Relaxed structures from a DFT study of Sn on Ga's site at the threading edge (a-type) dislocation in GaN (P63mc)

They can include metastable forms and reference structures, such as a clean host or a free molecule. Learned potentials proposed many of the starting structures, and made any amorphous part.

The defect in the dipole's cell (Ga339N340Sn, charge +1), relaxed in r2SCAN:
680
Lattice="27.1075 0 -0.0001 1.6682 27.6389 -0.0003 0 0 10.3674" pbc="T T T"
Ga 19.481 0.207 0.002
Ga 22.85 0.247 0.001
Ga 16.109 0.3 0.002
Ga 26.244 0.387 0.001
Ga 12.711 0.488 0.001
Ga 2.543 0.558 0
Ga 5.942 0.697 0
Ga 9.311 0.671 0
Ga 1.469 17.223 -0.001
Ga 13.745 17.232 -0.001
Ga 18.435 19.715 0.012
Ga 23.876 19.694 0.012
Ga 26.884 19.935 0.005
Ga 15.427 19.958 0.005
Ga 2.88 20.085 0.001
Ga 12.334 20.102 0.001
Ga 6.031 20.169 -0.001
Ga 9.192 20.175 -0.001
Ga 24.771 22.545 0.013
Ga 17.517 22.578 0.014
Ga 28.128 22.725 0.002
Ga 14.177 22.768 0.002
Ga 4.332 22.854 0
Ga 7.614 22.91 -0.001
Ga 10.887 22.881 0
Ga 22.877 25.146 0.014
Ga 19.407 25.169 0.014
Ga 26.294 25.294 0.005
Ga 15.995 25.356 0.005
Ga 2.582 25.463 0.002
Ga 12.616 25.537 0.002
Ga 5.947 25.591 0
Ga 9.279 25.621 0.001
Ga 21.16 19.076 0.134
N 18.024 8.425 1.944
N 21.158 8.379 1.944
N 24.297 8.43 1.943
N 14.928 8.562 1.943
N 27.404 8.573 1.942
N 3.318 8.799 1.933
N 11.912 8.778 1.935
N 6.134 9.196 1.884
N 9.094 9.176 1.887
N 19.625 11.172 1.936
N 22.693 11.171 1.935
N 16.585 11.304 1.937
N 25.739 11.303 1.936
N 1.625 11.536 1.935
N 13.596 11.529 1.936
N 4.56 11.831 1.919
N 10.666 11.818 1.921
N 7.617 11.943 1.915
N 21.158 13.917 1.925
N 18.143 14.029 1.93
N 24.178 14.019 1.929
N 15.175 14.285 1.937
N 27.149 14.28 1.935
N 3.02 14.525 1.932
N 12.2 14.523 1.933
N 6.071 14.661 1.93
N 9.157 14.66 1.93
N 19.673 16.713 1.915
N 22.645 16.698 1.913
N 16.75 17.035 1.937
N 25.569 17.017 1.935
N 1.456 17.244 1.939
N 13.758 17.254 1.94
N 4.514 17.386 1.939
N 7.613 17.435 1.939
N 10.709 17.391 1.939
N 21.164 19.469 1.901
N 18.413 19.775 1.938
N 23.904 19.751 1.937
N 26.895 19.949 1.942
N 15.418 19.975 1.944
N 2.884 20.089 1.945
N 12.331 20.108 1.946
N 6.032 20.168 1.946
N 9.192 20.175 1.946
N 19.481 0.172 1.968
N 22.839 0.206 1.967
N 16.121 0.26 1.968
N 26.237 0.347 1.964
N 2.538 0.521 1.965
N 12.72 0.452 1.968
N 9.315 0.646 1.971
N 5.942 0.672 1.97
N 17.839 2.918 1.961
N 21.154 2.89 1.96
N 24.485 2.949 1.96
N 14.497 3.035 1.963
N 0.752 3.085 1.961
N 11.095 3.235 1.968
N 4.17 3.273 1.966
N 7.634 3.446 1.981
N 19.527 5.624 1.954
N 22.788 5.631 1.953
N 16.263 5.696 1.956
N 26.069 5.717 1.955
N 12.961 5.849 1.961
N 2.288 5.878 1.959
N 9.558 6.122 1.972
N 5.705 6.151 1.971
N 17.55 22.544 1.974
N 24.739 22.508 1.972
N 14.181 22.749 1.961
N 28.125 22.701 1.959
N 4.331 22.835 1.957
N 7.613 22.894 1.956
N 10.887 22.866 1.958
N 19.437 25.113 1.98
N 22.845 25.087 1.979
N 16.01 25.317 1.969
N 26.28 25.251 1.967
N 2.576 25.428 1.963
N 12.622 25.51 1.966
N 5.944 25.565 1.963
N 9.28 25.598 1.964
N 21.129 22.319 2.075
Ga 19.49 2.029 2.591
Ga 16.145 2.115 2.592
Ga 22.83 2.059 2.591
Ga 26.202 2.187 2.592
Ga 12.757 2.301 2.594
Ga 2.498 2.362 2.594
Ga 5.927 2.533 2.597
Ga 9.333 2.509 2.597
Ga 21.158 4.735 2.589
Ga 17.878 4.764 2.589
Ga 24.448 4.791 2.589
Ga 0.664 4.921 2.589
Ga 14.576 4.879 2.589
Ga 4.058 5.112 2.594
Ga 11.201 5.078 2.594
Ga 7.642 5.314 2.633
Ga 16.429 7.536 2.59
Ga 19.577 7.464 2.589
Ga 22.743 7.471 2.589
Ga 25.9 7.553 2.589
Ga 1.902 7.7 2.59
Ga 13.329 7.677 2.591
Ga 4.912 7.912 2.59
Ga 10.317 7.89 2.591
Ga 21.159 10.21 2.588
Ga 18.067 10.258 2.589
Ga 24.255 10.262 2.589
Ga 15.018 10.402 2.589
Ga 27.311 10.41 2.588
Ga 3.197 10.638 2.584
Ga 12.028 10.621 2.585
Ga 6.113 10.984 2.583
Ga 9.113 10.97 2.584
Ga 19.621 12.991 2.586
Ga 22.695 12.989 2.586
Ga 16.586 13.134 2.587
Ga 25.737 13.131 2.586
Ga 1.61 13.377 2.584
Ga 13.61 13.372 2.585
Ga 4.581 13.64 2.586
Ga 10.643 13.631 2.587
Ga 7.614 13.742 2.586
Ga 21.155 15.715 2.582
Ga 18.122 15.844 2.584
Ga 24.195 15.83 2.584
Ga 15.18 16.127 2.587
Ga 27.142 16.118 2.586
Ga 3.026 16.35 2.588
Ga 12.193 16.35 2.589
Ga 6.076 16.478 2.588
Ga 9.149 16.478 2.588
Ga 19.706 18.517 2.574
Ga 22.61 18.496 2.573
Ga 16.837 18.874 2.592
Ga 25.478 18.851 2.592
Ga 1.382 19.075 2.591
Ga 13.829 19.088 2.591
Ga 4.48 19.213 2.589
Ga 10.742 19.219 2.59
Ga 7.613 19.261 2.589
Ga 19.149 21.489 2.619
Ga 23.144 21.454 2.624
Ga 26.52 21.748 2.588
Ga 15.778 21.779 2.589
Ga 2.719 21.911 2.587
Ga 12.493 21.934 2.588
Ga 5.988 21.997 2.588
Ga 9.239 22.005 2.588
Ga 21.137 24.215 2.615
Ga 24.616 24.345 2.595
Ga 17.664 24.385 2.595
Ga 28.032 24.529 2.592
Ga 14.265 24.585 2.592
Ga 4.292 24.669 2.59
Ga 7.617 24.731 2.591
Ga 10.928 24.704 2.591
Ga 19.453 26.987 2.594
Ga 22.834 26.96 2.594
Ga 26.24 27.095 2.593
Ga 16.047 27.166 2.594
Ga 2.54 27.265 2.593
Ga 5.935 27.41 2.592
Ga 9.289 27.448 2.593
Ga 12.647 27.359 2.593
Ga 7.608 8.458 2.715
N 21.159 4.748 4.546
N 17.881 4.776 4.547
N 24.445 4.808 4.546
N 0.657 4.943 4.547
N 14.582 4.894 4.55
N 16.437 7.531 4.535
N 19.579 7.465 4.536
N 22.741 7.473 4.536
N 25.891 7.552 4.533
N 1.882 7.689 4.528
N 13.348 7.663 4.531
N 4.875 7.885 4.518
N 10.352 7.862 4.521
N 7.606 8.159 4.507
N 18.062 10.247 4.53
N 21.159 10.204 4.53
N 24.259 10.253 4.529
N 15.011 10.383 4.53
N 27.317 10.394 4.528
N 3.205 10.619 4.524
N 12.019 10.6 4.526
N 6.128 10.942 4.501
N 9.097 10.925 4.503
N 19.614 12.978 4.523
N 22.701 12.978 4.522
N 16.57 13.114 4.525
N 25.753 13.113 4.524
N 1.625 13.356 4.527
N 13.595 13.35 4.528
N 4.595 13.618 4.519
N 10.628 13.607 4.52
N 7.614 13.721 4.515
N 21.154 15.696 4.509
N 18.104 15.82 4.515
N 24.213 15.808 4.514
N 15.172 16.107 4.53
N 27.15 16.1 4.529
N 3.034 16.334 4.529
N 12.184 16.332 4.53
N 6.079 16.466 4.527
N 9.146 16.465 4.528
N 22.636 18.446 4.483
N 19.678 18.465 4.485
N 25.461 18.837 4.53
N 16.852 18.858 4.531
N 1.373 19.065 4.538
N 13.838 19.076 4.539
N 4.477 19.209 4.537
N 10.745 19.213 4.538
N 7.613 19.258 4.537
N 5.986 22.008 4.547
N 9.243 22.015 4.548
N 19.49 2.044 4.555
N 16.145 2.135 4.556
N 22.83 2.079 4.553
N 26.201 2.217 4.552
N 12.756 2.328 4.559
N 2.497 2.393 4.557
N 9.331 2.53 4.568
N 5.928 2.556 4.567
N 4.051 5.138 4.557
N 11.205 5.101 4.559
N 7.639 5.325 4.591
N 19.196 21.519 4.588
N 23.089 21.49 4.588
N 15.801 21.79 4.558
N 26.495 21.761 4.558
N 2.708 21.923 4.55
N 12.504 21.942 4.551
N 21.137 24.198 4.589
N 17.669 24.408 4.564
N 24.61 24.37 4.562
N 14.269 24.607 4.558
N 28.026 24.556 4.556
N 4.29 24.693 4.554
N 10.93 24.722 4.555
N 7.618 24.751 4.553
N 19.454 26.999 4.563
N 22.832 26.972 4.562
N 26.238 27.124 4.557
N 16.046 27.193 4.56
N 2.54 27.297 4.556
N 5.936 27.437 4.558
N 12.646 27.384 4.56
N 9.29 27.47 4.559
Ga 19.481 0.201 5.185
Ga 22.845 0.24 5.184
Ga 16.113 0.293 5.185
Ga 26.243 0.386 5.184
Ga 12.712 0.487 5.185
Ga 2.542 0.557 5.184
Ga 5.942 0.697 5.184
Ga 9.311 0.671 5.184
Ga 17.838 2.942 5.181
Ga 21.156 2.914 5.181
Ga 24.489 2.978 5.18
Ga 0.753 3.119 5.18
Ga 14.493 3.063 5.18
Ga 4.171 3.309 5.18
Ga 11.091 3.269 5.18
Ga 7.633 3.459 5.182
Ga 19.529 5.635 5.178
Ga 22.788 5.644 5.177
Ga 16.267 5.706 5.176
Ga 26.066 5.73 5.175
Ga 2.282 5.891 5.17
Ga 12.965 5.859 5.171
Ga 9.553 6.147 5.168
Ga 5.707 6.181 5.167
Ga 18.025 8.417 5.179
Ga 21.159 8.375 5.179
Ga 24.297 8.423 5.178
Ga 14.931 8.546 5.18
Ga 27.401 8.559 5.178
Ga 3.31 8.777 5.176
Ga 11.918 8.754 5.178
Ga 6.164 9.14 5.155
Ga 9.061 9.118 5.157
Ga 19.62 11.156 5.18
Ga 22.698 11.156 5.179
Ga 16.573 11.283 5.18
Ga 25.751 11.283 5.179
Ga 1.637 11.512 5.176
Ga 13.584 11.503 5.177
Ga 4.581 11.801 5.172
Ga 10.644 11.787 5.173
Ga 7.616 11.918 5.17
Ga 21.157 13.891 5.179
Ga 18.125 14.001 5.179
Ga 24.194 13.992 5.179
Ga 15.155 14.258 5.178
Ga 27.168 14.254 5.177
Ga 3.039 14.501 5.178
Ga 12.181 14.498 5.179
Ga 6.078 14.644 5.177
Ga 9.149 14.643 5.178
Ga 22.66 16.648 5.177
Ga 19.657 16.661 5.178
Ga 16.736 17.008 5.18
Ga 25.582 16.992 5.18
Ga 1.468 17.224 5.182
Ga 13.747 17.232 5.183
Ga 4.521 17.374 5.182
Ga 7.613 17.426 5.181
Ga 10.701 17.377 5.182
Ga 18.441 19.737 5.187
Ga 23.873 19.715 5.187
Ga 26.881 19.936 5.187
Ga 15.431 19.959 5.188
Ga 2.879 20.086 5.184
Ga 12.336 20.102 5.185
Ga 6.031 20.169 5.183
Ga 9.193 20.175 5.183
Ga 21.124 22.333 5.234
Ga 24.743 22.537 5.192
Ga 17.543 22.571 5.192
Ga 28.124 22.724 5.185
Ga 14.181 22.767 5.185
Ga 4.332 22.854 5.183
Ga 7.614 22.909 5.183
Ga 10.887 22.881 5.184
Ga 19.423 25.146 5.19
Ga 22.859 25.12 5.19
Ga 26.289 25.29 5.189
Ga 15.999 25.352 5.189
Ga 2.581 25.462 5.186
Ga 12.617 25.536 5.185
Ga 5.947 25.591 5.184
Ga 9.279 25.621 5.184
Ga 21.163 19.175 5.32
N 22.84 0.208 7.15
N 26.236 0.347 7.147
N 2.538 0.52 7.148
N 17.839 2.918 7.145
N 21.154 2.89 7.143
N 24.486 2.95 7.143
N 14.496 3.035 7.146
N 0.752 3.085 7.144
N 19.527 5.624 7.137
N 22.788 5.631 7.137
N 16.263 5.697 7.14
N 26.069 5.717 7.138
N 12.96 5.849 7.144
N 2.288 5.877 7.143
N 18.024 8.425 7.128
N 21.158 8.379 7.127
N 24.297 8.429 7.127
N 14.928 8.562 7.127
N 27.404 8.573 7.125
N 3.318 8.799 7.116
N 11.912 8.778 7.119
N 6.134 9.196 7.068
N 9.094 9.176 7.071
N 19.625 11.172 7.119
N 22.693 11.171 7.119
N 16.585 11.304 7.121
N 25.74 11.303 7.119
N 1.625 11.536 7.118
N 13.596 11.529 7.12
N 4.56 11.831 7.103
N 10.666 11.818 7.105
N 7.617 11.943 7.099
N 21.158 13.915 7.109
N 18.142 14.028 7.113
N 24.178 14.018 7.112
N 15.174 14.285 7.121
N 27.149 14.28 7.119
N 3.02 14.525 7.116
N 12.2 14.523 7.117
N 6.071 14.661 7.113
N 9.157 14.66 7.114
N 19.673 16.71 7.097
N 22.645 16.693 7.095
N 16.75 17.035 7.121
N 25.569 17.017 7.12
N 1.456 17.244 7.123
N 13.758 17.254 7.124
N 4.514 17.386 7.122
N 7.613 17.435 7.122
N 10.708 17.391 7.123
N 21.166 19.48 7.113
N 23.904 19.743 7.114
N 18.412 19.766 7.115
N 26.895 19.949 7.126
N 15.418 19.975 7.128
N 2.884 20.089 7.129
N 12.331 20.108 7.13
N 6.032 20.168 7.129
N 9.192 20.175 7.13
N 14.182 22.749 7.146
N 28.123 22.7 7.144
N 4.331 22.835 7.14
N 7.613 22.894 7.14
N 10.887 22.866 7.142
N 2.575 25.428 7.146
N 12.623 25.51 7.15
N 5.944 25.565 7.147
N 9.28 25.598 7.148
N 19.481 0.173 7.152
N 16.12 0.261 7.152
N 12.72 0.452 7.152
N 9.315 0.646 7.155
N 5.941 0.672 7.154
N 11.095 3.235 7.151
N 4.17 3.273 7.15
N 7.634 3.446 7.165
N 9.557 6.122 7.156
N 5.705 6.151 7.154
N 21.13 22.326 7.207
N 17.551 22.544 7.155
N 24.735 22.508 7.154
N 19.433 25.119 7.16
N 22.851 25.093 7.159
N 16.011 25.316 7.154
N 26.279 25.251 7.152
Ga 19.706 18.512 7.749
Ga 22.611 18.49 7.747
Ga 19.175 21.488 7.719
Ga 23.108 21.453 7.717
Ga 21.137 24.221 7.737
Ga 19.49 2.03 7.774
Ga 16.144 2.116 7.774
Ga 22.831 2.06 7.774
Ga 26.202 2.187 7.775
Ga 12.757 2.301 7.777
Ga 2.498 2.362 7.777
Ga 5.927 2.533 7.781
Ga 9.333 2.509 7.781
Ga 21.158 4.735 7.772
Ga 17.878 4.764 7.773
Ga 24.448 4.791 7.772
Ga 0.664 4.921 7.772
Ga 14.575 4.879 7.773
Ga 4.058 5.112 7.777
Ga 11.2 5.078 7.778
Ga 7.642 5.314 7.816
Ga 16.428 7.536 7.774
Ga 19.576 7.464 7.773
Ga 22.743 7.471 7.773
Ga 25.9 7.553 7.773
Ga 1.902 7.699 7.774
Ga 13.329 7.677 7.775
Ga 4.912 7.912 7.773
Ga 10.317 7.89 7.775
Ga 21.159 10.21 7.772
Ga 18.066 10.258 7.773
Ga 24.255 10.262 7.772
Ga 15.018 10.401 7.773
Ga 27.311 10.41 7.772
Ga 3.197 10.638 7.768
Ga 12.028 10.621 7.769
Ga 6.113 10.984 7.767
Ga 9.113 10.97 7.768
Ga 19.621 12.99 7.769
Ga 22.695 12.988 7.769
Ga 16.585 13.134 7.77
Ga 25.738 13.131 7.769
Ga 1.61 13.377 7.768
Ga 13.61 13.372 7.769
Ga 4.581 13.64 7.77
Ga 10.643 13.631 7.77
Ga 7.614 13.742 7.77
Ga 21.155 15.713 7.763
Ga 18.122 15.843 7.764
Ga 24.196 15.829 7.764
Ga 15.18 16.127 7.77
Ga 27.142 16.118 7.769
Ga 3.026 16.35 7.772
Ga 12.193 16.35 7.772
Ga 6.076 16.478 7.772
Ga 9.149 16.478 7.772
Ga 16.838 18.875 7.773
Ga 25.476 18.853 7.773
Ga 1.382 19.075 7.773
Ga 13.83 19.088 7.774
Ga 4.48 19.213 7.772
Ga 10.742 19.219 7.773
Ga 7.613 19.262 7.772
Ga 26.512 21.748 7.765
Ga 15.784 21.78 7.766
Ga 2.717 21.911 7.77
Ga 12.494 21.934 7.771
Ga 5.988 21.997 7.771
Ga 9.239 22.005 7.772
Ga 24.613 24.342 7.774
Ga 17.667 24.383 7.774
Ga 28.031 24.529 7.774
Ga 14.266 24.585 7.775
Ga 4.291 24.669 7.774
Ga 7.617 24.731 7.774
Ga 10.928 24.704 7.775
Ga 19.452 26.989 7.774
Ga 22.836 26.962 7.773
Ga 26.239 27.094 7.775
Ga 16.047 27.166 7.776
Ga 2.54 27.264 7.776
Ga 5.935 27.41 7.776
Ga 9.289 27.448 7.776
Ga 12.647 27.359 7.777
Ga 7.608 8.458 7.898
N 19.49 2.047 9.738
N 16.144 2.138 9.739
N 22.831 2.083 9.737
N 26.201 2.217 9.736
N 12.756 2.329 9.742
N 2.497 2.394 9.741
N 21.159 4.749 9.73
N 17.881 4.777 9.731
N 24.445 4.809 9.729
N 0.657 4.943 9.731
N 14.582 4.895 9.733
N 4.052 5.138 9.741
N 11.205 5.101 9.742
N 16.437 7.531 9.719
N 19.579 7.465 9.72
N 22.741 7.473 9.719
N 25.892 7.552 9.717
N 1.882 7.689 9.712
N 13.348 7.663 9.715
N 4.875 7.885 9.702
N 10.352 7.862 9.705
N 7.606 8.159 9.691
N 18.061 10.246 9.714
N 21.159 10.203 9.713
N 24.259 10.252 9.713
N 15.01 10.382 9.713
N 27.318 10.393 9.712
N 3.206 10.618 9.708
N 12.019 10.6 9.71
N 6.128 10.942 9.684
N 9.097 10.925 9.687
N 19.613 12.976 9.706
N 22.702 12.975 9.706
N 16.567 13.111 9.708
N 25.755 13.11 9.707
N 13.594 13.35 9.712
N 1.626 13.356 9.71
N 4.596 13.618 9.703
N 10.627 13.607 9.704
N 7.613 13.721 9.699
N 21.154 15.691 9.693
N 18.095 15.81 9.697
N 24.221 15.799 9.696
N 15.169 16.106 9.713
N 27.152 16.1 9.712
N 3.035 16.334 9.712
N 12.183 16.332 9.713
N 6.079 16.466 9.711
N 9.145 16.465 9.711
N 19.658 18.442 9.662
N 22.654 18.424 9.66
N 25.464 18.837 9.714
N 16.848 18.856 9.716
N 1.374 19.065 9.721
N 13.837 19.075 9.722
N 4.477 19.208 9.721
N 10.744 19.213 9.721
N 7.613 19.258 9.721
N 19.163 21.499 9.721
N 23.117 21.475 9.72
N 15.799 21.789 9.74
N 26.496 21.761 9.739
N 2.708 21.923 9.734
N 12.503 21.942 9.734
N 5.986 22.008 9.731
N 9.243 22.015 9.731
N 21.139 24.254 9.736
N 17.669 24.407 9.748
N 24.61 24.37 9.747
N 14.269 24.607 9.741
N 28.026 24.557 9.739
N 4.29 24.693 9.737
N 10.93 24.722 9.738
N 7.618 24.751 9.737
N 19.451 27.008 9.746
N 22.835 26.983 9.745
N 26.239 27.126 9.74
N 16.046 27.194 9.743
N 2.54 27.297 9.739
N 5.937 27.437 9.742
N 12.645 27.384 9.744
N 9.29 27.47 9.743
N 9.331 2.531 9.751
N 5.928 2.556 9.751
N 7.639 5.325 9.775
Ga 6.164 9.139 10.339
Ga 9.061 9.118 10.341
Ga 17.838 2.944 10.365
Ga 21.156 2.916 10.364
Ga 24.49 2.98 10.364
Ga 0.754 3.119 10.364
Ga 14.492 3.065 10.364
Ga 4.171 3.31 10.364
Ga 11.09 3.27 10.364
Ga 7.633 3.459 10.366
Ga 19.529 5.636 10.361
Ga 22.788 5.644 10.361
Ga 16.267 5.707 10.36
Ga 26.067 5.73 10.359
Ga 2.283 5.891 10.354
Ga 12.965 5.859 10.355
Ga 9.553 6.147 10.352
Ga 5.707 6.181 10.351
Ga 18.024 8.417 10.363
Ga 21.159 8.375 10.363
Ga 24.298 8.423 10.362
Ga 14.931 8.546 10.363
Ga 27.401 8.559 10.362
Ga 3.31 8.777 10.36
Ga 11.918 8.754 10.362
Ga 19.62 11.154 10.364
Ga 22.698 11.154 10.363
Ga 16.572 11.281 10.364
Ga 25.752 11.281 10.363
Ga 1.638 11.512 10.359
Ga 13.583 11.503 10.361
Ga 4.581 11.801 10.356
Ga 10.644 11.787 10.356
Ga 7.616 11.918 10.354
Ga 21.157 13.885 10.363
Ga 18.122 13.993 10.364
Ga 24.197 13.985 10.364
Ga 15.154 14.257 10.361
Ga 27.169 14.253 10.36
Ga 3.04 14.501 10.362
Ga 12.18 14.497 10.362
Ga 6.078 14.644 10.361
Ga 9.149 14.643 10.361
Ga 19.647 16.639 10.364
Ga 22.669 16.626 10.363
Ga 16.732 17.004 10.363
Ga 25.585 16.989 10.363
Ga 4.521 17.374 10.366
Ga 7.613 17.426 10.365
Ga 10.701 17.377 10.366
Sn 21.14 22.248 10.359
